Calculated properties

When monoclinic ordered SnSe0.5S0.5 in Pm is calculated with RPA@r2SCAN, the alloy formation enthalpy from the P21/m parent compounds SnS and SnSe is 9.535 meV atom⁻¹.